First-principles data

Q: What does rev-vdW-DF2 give for the reaction MoO2I2* + BH2* → MoO2I* + BH2I* on Mo(110) (remark: this method missed its lab check; no saddle, and the path may rise further; a reactant or product has no intact minimum)?
A: The energy of the proposed path's top above the separately adsorbed reactants is 1.51 eV.